rSCAN predicts that TlCu7O4 (C2/m) has a m_h* (harmonic average over directions) of 0.507 m0.
HSE06 predicts that Cs₂Ca₂AsSb (P4mm, tetragonal) (remark: doubtful) has a m_h* (harmonic average over directions) of 1.372 m0.
r²SCAN predicts that Sr₃RhC₃P₂N (Pm, monoclinic) (remark: doubtful: the gap is so narrow that the bands may be inverted) has a m_h* (harmonic average over directions) of 0.596 m0.
GGA-PBEsol gives Cs6OSe2 (P-3m1) (remark: doubtful) a m_h* (harmonic average over directions) of 1.331 m0.